DFT results

Compound	Case	Method	Remark	Result
C substituting for O near the a-Al2O3/a-InGa3Zn2O8 interface	1.8 Å into the amorphous InGa3Zn2O8 from interface 1	TASK	one site in one model; one charge is only metastable; the glass itself may hold the carrier; includes a wider rearrangement of the stack; an unsure charge correction; its depth differs with its charge; the same calculation in HSE06 missed its lab check	(+6/+4) charge transition level above the a-InGa3Zn2O8 VBM 3.05 eV
N on O's site near the interface of amorphous HfO2 on amorphous InGa3Zn2O8	0.6 Å into the amorphous InGa3Zn2O8 from interface 1, at a site bonded to 1 Ga + 1 Hf + 1 Zn	HSE06	one site in one model; a metastable level; the glass itself may hold the carrier; includes a wider rearrangement of the stack; not converged with the cell's size; this method missed its lab check	(+4/+3) charge transition level above the a-InGa3Zn2O8 VBM 2.03 eV; Ec − E(+4/+3), amorphous InGa3Zn2O8 0.83 eV; (+4/+3) charge transition level above the a-HfO2 VBM 1.48 eV; Ec − E(+4/+3), amorphous HfO2 4.07 eV